tetragonal GdOF (P4/nmm) by r2SCAN => F 2p orbital occupancy per atom 5.6, normalized first moment of the occupied F 2p projected density of states about the VBM -4.04 eV